MS-B86bl predicts that the (110) Rb2AgRhCl6 surface (Fm-3m, #225) (10.5-Å-thick slab) (remark: doubtful: it includes the strain energy of another functional's geometry) has a surface energy of 0.15 J/m2.
HSE06 predicts that a neutral Hg vacancy (site 2 of 3) in HgZnTe2 (P1) (24-atom cell) has a calculated widest gap near the Fermi level of 1.062 eV and a calculated gap between filled and empty levels of 0.000 eV.
PBEsol+DMFT gives a neutral vacant Ga site (5-fold site) in CaPtPdGa2 (P4/nmm, #129) (30-atom simulation cell) a largest lasting moment of a d shell in the paramagnet of 0.022 μB and a largest instantaneous moment of a d shell of 0.687 μB.
r²SCAN predicts that the (10-10) BaMnP2Se8 surface (P-3, #147) (15.8-Å-thick slab) has a magnetic moment of 0.25 μB/atom.
LDA gives ZnCuSn2O6 (R3, #146) a magnetic moment of 0.10 μB/atom.
PBEsol gives the (11-20) surface of SrLaZn2Si2 (P-3m1) (8.4 Å film) a density of states within about 0.2 eV of the Fermi level of 0.552 states/eV per atom.
r2SCAN+rVV10 predicts that the (100) surface of SrCo2Ga5 (Immm) (7.9 Å film) has a work function of 4.15 eV.
HSE06 predicts that Ru2CoAl3 (I4/mmm, #139) has a formation energy of -0.73 eV/atom.
HSE06 gives Sc incorporated on the Zr sublattice (site 2 of 3) in Zr2S3 (R-3, #148) (site fraction 1/16) a density of states within about 0.4 eV of the Fermi level of 0.313 states/eV per atom.
HSE06 gives W incorporated on the Cr sublattice (site 3 of 3) in Ba5Cr5O14 (P-3m1, #164) (site fraction 1/5) (remark: not the ground state) a calculated widest gap near the Fermi level of 2.217 eV, a calculated gap between filled and empty levels of 2.217 eV, a net spin moment of the cell of 10 μB and a largest spin moment on one atom of 2.855 μB.
vdW-DF2 predicts that a neutral H interstitial in ScNiNO (Pmmm, #47) (relative to the pure elements, supercell of 32 atoms) (remark: doubtful: it includes the strain energy of another functional's geometry) has a formation energy of 1.52 eV.
PBEsol+SOC predicts that CaCo3V4O12 (Im-3) has a density of states within about 0.4 eV of the Fermi level of 0.872 states/eV per atom, a largest spin moment on one atom of 1.536 μB and a largest orbital moment on one atom, in size of 0.207 μB.
PET-OMAD-S (machine-learned potential) predicts that MgHgSe2 (Pmn2_1, #31) has a bulk modulus of 47 GPa.
PBEsol+U gives O substituting for N in MnCN2 (R-3m) (1 in 16) (remark: doubtful) a net spin moment of the cell of 0.091 μB and a largest spin moment on one atom of 4.572 μB.
vdW-DF3-opt1 predicts that a neutral vacant S site (site 4 of 4) in NbWS2Se2 (Cm, #8) (24-atom simulation cell) has a density of states within about 0.4 eV of the Fermi level of 0.513 states/eV per atom.
LDA predicts that a neutral vacant Ag site in Ca2AgAl7 (P4mm, #99) (40-atom simulation cell) has a density of states within about 0.4 eV of the Fermi level of 0.295 states/eV per atom.
B1WC predicts that La2BiO5 (C2, #5) has a calculated widest gap near the Fermi level of 2.017 eV and a calculated gap between filled and empty levels of 2.017 eV.
PBEsol gives a neutral vacant Pt site in PtAu2 (P-3m1, #164) (27-atom simulation cell) a density of states within about 0.4 eV of the Fermi level of 0.520 states/eV per atom.
r2SCAN+rVV10 gives Cd incorporated on the Ag sublattice (site 2 of 2) in Ag3NbSe2Te2 (Cmm2, #35) (site fraction 1/12) (remark: doubtful: it includes the strain energy of another functional's geometry) a substitution energy of 0.32 eV.
TM gives Ti3NbNi4 (I4mm) (remark: doubtful: it includes the strain energy of another functional's geometry) an energy of mixing from TiNi and NbNi in the P4/nmm structure of -26.53 meV/atom.
PBEsol predicts that RbIrPoO6 (P312, #149) has a calculated gap between filled and empty levels of 0.137 eV.
HSE06 gives Ga2GeTe (I-42d, #122) a lattice constant a of 5.979 Å, a lattice constant c of 11.98 Å, a density of 5.269 g/cm³, a mean distance to the nearest neighbour of 2.524 Å and a shortest distance between two atoms of 2.450 Å.
r²SCAN predicts that the (101) La2NiGa10 surface (I4/mmm, #139) (8.5-Å-thick slab) has a density of states within about 0.2 eV of the Fermi level of 0.365 states/eV per atom.
BLYP predicts that the (11-20) La2CoAlO6 surface (R-3, #148) (5.4-Å-thick slab) (remark: doubtful) has an ionization potential of 4.60 eV.